First-principles data

| formula | space group | theory | result | measured |
|---|---|---|---|---|
| LaNiGe3 | I4mm, #107 | DFT (LDA) | crystal density 7.74 g/cc; density of states at the Fermi level 0.23 per eV per atom | - |
| KLaBe4N4 | P4/mcc, #124 | DFT-r2SCAN | crystal density 3.77 g/cc; energy above the convex hull of competing phases 54 meV/atom; cohesive energy E_c 5.03 eV per atom | - |
| β-BaCu4S3 | - | DFT-r2SCAN | crystal density 5.57 g/cc; energy above the convex hull of competing phases 52 meV/atom; cohesive energy E_c 4.05 eV per atom | - |
| LiBiO2 | C2/c, #15 | r²SCAN+D4 | crystal density 7.17 g/cc; energy above the convex hull of competing phases -20 meV/atom | - |
| NiPdAl2 | Fm-3m, #225 | DFT-PBE | crystal density 6.78 g/cc; energy above the convex hull of competing phases 57 meV/atom; cohesive energy E_c 4.56 eV per atom; density of states at the Fermi level 0.38 per eV per atom | - |
| ScCoNi | Imma, #74 | DFT-r2SCAN | crystal density 6.66 g/cc; energy above the convex hull of competing phases 35 meV/atom; cohesive energy E_c 4.82 eV per atom; density of states at the Fermi level 0.72 per eV per atom | - |
| Li3Ca3LaN4 | Pm, #6 | DFT-r2SCAN | crystal density 3.19 g/cc; energy above the convex hull of competing phases 77 meV/atom; cohesive energy E_c 3.93 eV per atom | - |
| ThCr2Si2-type TbIr2Si2 | - | DFT-r2SCAN | crystal density 12.13 g/cc; energy above the convex hull of competing phases -105 meV/atom; density of states at the Fermi level 0.36 per eV per atom | - |
| Ca3AsN | Pnma | r²SCAN+rVV10 | crystal density 3.29 g/cc; energy above the convex hull of competing phases -139 meV/atom; cohesive energy E_c 4.23 eV per atom | - |
| DyCu2Si2 | I4/mmm, #139 | DFT-r2SCAN | crystal density 7.42 g/cc; energy above the convex hull of competing phases -121 meV/atom; density of states at the Fermi level 0.22 per eV per atom | - |
| LaIrGe | P4/nmm, #129 | DFT-r2SCAN | crystal density 10.04 g/cc; energy above the convex hull of competing phases 70 meV/atom; cohesive energy E_c 5.85 eV per atom; density of states at the Fermi level 0.34 per eV per atom | - |
| sillimanite (Al2SiO5) | Pnma, #62 | DFT-r2SCAN | crystal density 3.24 g/cc; energy above the convex hull of competing phases -2 meV/atom; cohesive energy E_c 6.46 eV per atom | density 3.23 g/cm³ (sillimanite) |
| MgIrGa3 | Pm-3m, #221 | DFT-r2SCAN | crystal density 8.87 g/cc; energy above the convex hull of competing phases 93 meV/atom; cohesive energy E_c 3.81 eV per atom; density of states at the Fermi level 0.25 per eV per atom | - |
| ZrBi | Cmcm, #63 | DFT-r2SCAN | crystal density 9.83 g/cc; energy above the convex hull of competing phases -50 meV/atom; cohesive energy E_c 4.46 eV per atom; density of states at the Fermi level 0.62 per eV per atom | - |
| ordered HfNI0.5Cl0.5 | P21/m, #11 | r²SCAN+D4 | crystal density 6.74 g/cc; energy above the convex hull of competing phases 25 meV/atom | - |
| CsIr2Ge2 | I4/mmm, #139 | DFT-r2SCAN | crystal density 8.80 g/cc; cohesive energy E_c 4.85 eV per atom; density of states at the Fermi level 0.54 per eV per atom | - |
| Mo2SbS2 | P21/m, #11 | DFT-PBEsol | crystal density 6.79 g/cc; density of states at the Fermi level 0.34 per eV per atom | - |
| AlTeI | Pmmn, #59 | rev-vdW-DF2 | crystal density 4.39 g/cc; energy above the convex hull of competing phases 130 meV/atom | - |
| PbCu2O2 | C2/c, #15 | DFT-r2SCAN | crystal density 8.09 g/cc; energy above the convex hull of competing phases 11 meV/atom; cohesive energy E_c 4.05 eV per atom | - |
| ThOF2 | P63/mmc, #194 | DFT-r2SCAN | crystal density 9.14 g/cc; energy above the convex hull of competing phases -3 meV/atom; cohesive energy E_c 6.98 eV per atom | ThOF2 (phase not stated): density 9.1 g/cm³ |
| ZrIrCuSn | F-43m, #216 | DFT-r2SCAN | crystal density 11.43 g/cc; cohesive energy E_c 5.52 eV per atom | - |
| CaRuSiH | P4/nmm, #129 | r²SCAN+rVV10 | crystal density 4.36 g/cc; energy above the convex hull of competing phases 116 meV/atom; cohesive energy E_c 4.64 eV per atom; density of states at the Fermi level 0.30 per eV per atom | - |
| SrIr2Al4 | I4/mcm | DFT-r2SCAN | crystal density 7.86 g/cc; energy above the convex hull of competing phases -1 meV/atom; cohesive energy E_c 5.14 eV per atom; density of states at the Fermi level 0.38 per eV per atom | - |
| KSnCl3 | Cmc21, #36 | r²SCAN+rVV10 | crystal density 3.01 g/cc; energy above the convex hull of competing phases 24 meV/atom; cohesive energy E_c 3.31 eV per atom | - |
| Pa2Mo | I4/mcm, #140 | r²SCAN+rVV10 | crystal density 14.25 g/cc; energy above the convex hull of competing phases 149 meV/atom; cohesive energy E_c 6.43 eV per atom; density of states at the Fermi level 1.60 per eV per atom | - |
| UNpO6 | Fmmm, #69 | DFT-r2SCAN | crystal density 6.55 g/cc; energy above the convex hull of competing phases -1 meV/atom; cohesive energy E_c 6.46 eV per atom | - |
| Pa3As | Pm-3m | DFT-PBE | crystal density 14.37 g/cc; cohesive energy E_c 6.42 eV per atom; density of states at the Fermi level 1.64 per eV per atom | - |
| Li4OI2 | I4/mmm, #139 | DFT-r2SCAN | crystal density 3.71 g/cc; energy above the convex hull of competing phases 35 meV/atom; cohesive energy E_c 3.28 eV per atom | - |
| melilite-type Ca2MgSi2O7 | - | DFT-r2SCAN | crystal density 2.97 g/cc; cohesive energy E_c 6.15 eV per atom | density 2.95 g/cm³ (åkermanite) |
| SrNi3Zn2 | Cmmm, #65 | DFT-r2SCAN | crystal density 7.08 g/cc; energy above the convex hull of competing phases 25 meV/atom; cohesive energy E_c 3.29 eV per atom; density of states at the Fermi level 0.36 per eV per atom | - |
| LuPdPb | F-43m, #216 | r²SCAN+rVV10 | crystal density 11.43 g/cc; energy above the convex hull of competing phases 27 meV/atom; cohesive energy E_c 4.77 eV per atom; density of states at the Fermi level 0.84 per eV per atom | - |
| SrAlH4Cl | P-1, #2 | DFT-r2SCAN | crystal density 1.95 g/cc; energy above the convex hull of competing phases 51 meV/atom; cohesive energy E_c 3.08 eV per atom | - |